Simulation summary

Crystal  Symmetry  Case  Functional  Remark  Result
wet-etch step in which aqueous HF2⁻ breaks the Al-N bond of the AlN cluster model Al(NH2)2(NH3)-NHAl(NH2)2(NH3)  -  3 further explicit waters, etchant at 1 mol/L, a path on which the metal first binds the new group  r2SCAN-D4/SMD//B3LYP-D4  this method missed its lab check; the metal has fewer neighbors than in many solids, so may react far more easily than its film; the metal may hold too few waters; ωB97M-V's barriers on metals are below measured ones; forms with a further bridge, which can be much lower, were left out  overall free-energy barrier ΔG‡ (25 °C, largest climb from the reactants or any earlier minimum) 45.3 kJ mol⁻¹; log10(k_Eyring/s⁻¹) per bond at 25 °C with 1 mol/L etchant 4.9
clean Si-Co-Si trilayer-terminated CoSi2(111)  -  surface Si atom (bonded to Co, and to O and 2 Cl of the adsorbate; 1.2 Å above the adsorbate-free surface's top heavy atom) beside reacted WOCl4 (split into Cl2OW (on Co and Si), Cl (on Si) and Cl (on Co and Si)), coverage 0.91 per nm²  RPBE ΔSCF on r2SCAN+rVV10 geometries  its lab check passed, but had no case like this; other products may be lower  Si 2p3/2 core-level binding energy (CLBE, Fermi-level reference, aligned to one measured peak) 100.97 eV; ΔBE(Si 2p3/2) vs. the substrate peak 1.48 eV
sapphire (Al2O3)  -  Zn_i, charge +2  r2SCAN + T-matrix  not checked against measurements; the defect's scattering is probably a little low; a charged defect's resonance can depend on the cell's size  f_res,min from the phonon scattering phase shifts, sharp or broad resonance 4.4 THz
excess boron atom in a-TiSi  -  in one cell, at the highest saddle of the easiest endless path, with nearby atoms Si 1.93, Si 2.01, Ti 2.27, Ti 2.38, Ti 2.42, Ti 2.58, Ti 2.85 Å away  r2SCAN  a learned potential made the glass; no mode is imaginary here, as the unstable one also moves the host  B vibrational frequency (frozen host, lowest of three modes) 277 1/cm; B vibrational frequency (host atoms fixed, middle of three modes) 435 1/cm; highest of the three normal-mode frequencies of boron in a rigid host 727 1/cm
tetragonal (P42/nmc) ZrO2 co-doped with 6.25 at.% Ge and 6.25 at.% Sn (cation basis)  -  stress-free, one quasi-random Zr28Ge2Sn2O64 cell  r2SCAN+rVV10  this method missed its lab check  energy above the polar orthorhombic phase (Pca2_1) -23.1 meV per formula unit
a shorted capacitor of polar (Pca21) Hf0.5Zr0.5O2 (001) between Ta-ended TaN(111) electrodes  -  8 cation planes thick, ordered alloy, rock-salt TaN strained to fit the film, abrupt single-domain model, polarization counted from cubic fluorite, with 1/2 O added and 1/2 H added for each outermost cation at its top interface  PBEsol on r2SCAN+rVV10 geometries  not checked against measurements; an electrode reconstructed; a band edge may be pinned at the Fermi level; such voltages were far off in lab checks, mostly with the wrong sign  (φ_n^top − φ_n^bottom)/e at zero displacement field -0.42 V
a single Pb adatom on Ru(10-10)  -  -  transition-state theory on PBEsol  the same calculation in r2SCAN+rVV10 missed its lab check on barriers  jump rate per path along the easiest diffusion direction at 25 °C 1.3e+09 s⁻¹; jump rate per path along the easiest diffusion direction at 100 °C 5.6e+09 s⁻¹; jump rate per path along the easiest diffusion direction at 250 °C 2.9e+10 s⁻¹; jump rate per path along the easiest diffusion direction at 400 °C 7.3e+10 s⁻¹
beta-Ga2O3  C2/m  Te on O's site, charge +1, spin 1/2, on the O site with 3 Ga at a mean 1.91 Å, about Cs symmetry, nucleus: O with 4 Ga at 1.87 to 2.14 Å, 3.09 Å from the atom with the most spin  r2SCAN on HSE06 geometries  this charge is never the stable one  ¹⁷O quadrupolar coupling constant C_Q -1.76 MHz; N↑ − N↓ in the atom's Voronoi cell 0.023 electrons
solution-phase oxidation by HO2⁻ of the Si–Ge linkage in Si(GeH3)(SiH3)(OH)–GeH3 (a cluster mimicking SiGe, with water as solvent)  -  3 further explicit waters, etchant at 1 mol/L, multistep oxidation  ωB97M-V/C-PCM//B3LYP-D4  this method missed its lab check; the change with temperature is unreliable; ωB97M-V's barriers for Ge and SiGe are far above those from measured etch rates  log10(k_Eyring/s⁻¹) per bond at 80 °C with 1 mol/L etchant 8.1
amorphous indium zinc oxide with an atomic In:Zn ratio of 1:5  -  O atom (neighbours Zn at 2.00 Å (which has 4 O), Zn at 2.00 Å (3 O), Zn at 2.14 Å (4 O), In at 2.22 Å (6 O); 3.25 Å from the defect) at an O vacancy (charge 0; the missing O was bonded to 4 Zn; nearest metals Zn at 1.6 Å, Zn at 1.8 Å, Zn at 1.8 Å, Zn at 2.2 Å and Zn at 2.7 Å)  r2SCAN with half a core hole  such values missed their lab check; a learned potential made the glass; it may ionize in a larger cell  O K-edge onset energy relative to that of the same atom in the defect-free cell -0.18 eV; ΔE_centroid (O K-edge XAS, relative to the same atom without the defect) 0.05 eV
the reaction Mo(N(CH3)2)4(g) + 24/13 SiH4(g) → Mo(s) + 24/13 SiH3N(CH3)2(g) + 24/13 HN(CH3)2(g) + 4/13 C2H6(g) + 2/13 N2(g)  -  -  rev-vdW-DF2  this method missed its lab check, putting depositions too far uphill  ΔE_rxn (electronic) -2.24 eV; ΔG at 200 °C with each gas at 1 bar -3.17 eV; ΔG at 300 °C with each gas at 1 bar -3.40 eV; ΔG at 400 °C with each gas at 1 bar -3.62 eV
H/Si(100)-(2×1) at 1 ML coverage (one H on each dimerized Si)  -  band of the C-C stretch of CH2 bonded to C and Si (mixed with the C-C stretch of CH3 bonded to C; rock of CH3 bonded to C; the lower in wavenumber of 2 such; one mode per cell) at the reacting site after the step Si-H* + Si(nPr)Cl3 → Si-Si(nPr)Cl2* + HCl, 1.2 nm² cell  PBEsol  not checked against measurements; the product may have lower forms  integrated IR absorption intensity per cell, polarised along the surface normal 0.5 km/mol
Si• with Ge, O and Si back bonds near the interface of HfO2/SiO2 on Si0.5Ge0.5(001) coherently strained to Si  -  0.7 Å into the Si0.5Ge0.5 from interface 1, the upper (001) face of Si0.5Ge0.5 against SiO2, total charge 0, reaction: among the atoms of Si• + H2S, a step that breaks Ge-Si, Hf-S and S-H and forms Si-H and Si-S  LC-ωPBE  one path at one site in one model; not checked against measurements  formation energy of the initial state from the neutral dangling bond and gas-phase H2S -0.79 eV; energy of the final state with respect to the neutral dangling bond plus free H2S -0.42 eV
diamond (C)  -  S_C, net spin 0 μB at charge 0 and 1 μB at charge -1  r2SCAN  a lower electronic state was found; one charge would lose its carrier to a band; such energies were too low in their lab check  vertical photoionisation energy for electron release from charge state -1 0.12 eV; E_em for hole capture at q = -1 (vertical, if radiative) 4.24 eV
4H-SiC  P63mc  As on Si's site next to Mg on Si's site, 4H polytype, charge -1, on the Si site with 4 C at 1.88 to 1.89 Å, atom: Mg with 4 C at 2.07 to 2.09 Å, part of the defect  r2SCAN  -  ground-state Bader charge of Mg 1.56 e
the aqueous oxidation of the Ge-Si bond of Ge(GeH3)(SiH3)(OH)-SiH3 (a cluster model of SiGe) by peracetic acid  -  3 further explicit waters, etchant at 1 mol/L, multistep oxidation  PBE0-D3(BJ)/SMD//B3LYP-D4  this method missed its lab check; the change with temperature is unreliable; the vibrations don't confirm a saddle; ωB97M-V's barriers for Ge and SiGe are far above those from measured etch rates  log10(k_Eyring/s⁻¹) per bond at 80 °C with 1 mol/L etchant 0.5
pristine monoclinic WO3(001)  -  etch step SF6(g) → F (on 1 W) + SF5 (on 1 O) (SF6 breaking its S-F bond), 1.08 nm² cell  RPBE//r2SCAN+rVV10  not checked against measurements; a lower path may exist  activation energy from the adsorbed state 2.83 eV; transition state energy with respect to the separated reactants 3.17 eV; activation energy of the reverse reaction 2.22 eV; overall energy barrier (largest energy rise from any state to any later state) 3.17 eV
α-AlF3(01-12), five-coordinated site  -  ligand transfer F* + SiCl4 → Cl* + SiFCl3, which hands Cl to a top Al atom (originally bonded to 5 F; already with 1 Cl in place of as many F), 1.92 nm² cell  HSE06-D3(BJ)//r2SCAN+rVV10  r2SCAN+rVV10 missed its lab check on barriers; a more strongly bound state lies off this path; other bonds change too; the barrier may be largely the molecule's release from another site; the ligand ends on another atom  overall activation barrier including product desorption (maximum energy increase from any state to a subsequent one) 0.67 eV
C-type Sc2O3  -  (H_i + Al_Sc) complex, charge +1, on the Sc site with 6 O at 2.12 Å, atom: Al with 6 O at 1.88 to 2.06 Å, part of the defect  r2SCAN ΔSCF  such values missed their lab check, which had only other elements  Al 2p binding energy minus that of aluminum substituting for scandium in charge state 0 0.32 eV; Al 2p BE shift due to initial-state effects, relative to the Al-on-Sc defect at q = 0 0.30 eV; final-state contribution to the Al 2p core-level shift relative to Al on the Sc site in charge state 0 0.02 eV
H interstitial in amorphous In-Sn-Zn-O (In:Sn:Zn = 3:1:2)  -  -  HSE06 (relaxed in HSE06)  a learned potential made the glass; not checked against measurements  std. dev. over sites of the lowest single-hop barrier for the proton to move to another O, charge +1 0.21 eV
amorphous indium gallium oxide with an atomic In:Ga ratio of 1:5  -  O atom (bonded to 3 Ga; 3.80 Å from the defect) at an O vacancy (charge 0; the missing O was bonded to 4 Ga; nearest metals Ga at 1.5 Å, Ga at 2.0 Å, Ga at 2.3 Å, Ga at 2.4 Å and Ga at 3.3 Å)  HSE06 on r2SCAN geometries  such values missed their lab check; a learned potential made the glass  ¹⁷O quadrupole coupling constant (C_Q) 3.14 MHz
amorphous In-Zn oxide (In:Zn = 1:3)  -  Zn atom (bonded to 4 O at 1.96 to 2.15 Å), defect-free, quenched sample 6  HSE06 on r2SCAN geometries  such values missed their lab check; a learned potential made the glass  nuclear quadrupole coupling constant C_Q of ⁶⁷Zn 38.1 MHz
AlN(0001), with three F for every four top Al atoms  -  surface F atom (bonded to Al; 0.1 Å below the adsorbate-free surface's top heavy atom; one of 7 alike) beside intact adsorbed SiH2Cl2, coverage 1.00 per nm²  r2SCAN ΔSCF on r2SCAN+rVV10 geometries  its lab check passed, but had no case like this; the slab has an unscreened polarization field; the slab's own field lowers the top's lines by roughly 0.55 eV against the substrate's; at best metastable, as a reacted form is lower; a bond of the surface opens  F 1s core ionization energy (relative to the vacuum level of the surface with no adsorbate, calibrated using one experimental peak) 690.06 eV
one P atom on free-standing pristine monolayer 1H-WS2  -  where it lands  r2SCAN+rVV10  within the noise  harmonic vib. freq. of the guest (3rd highest, fixed host) 79 1/cm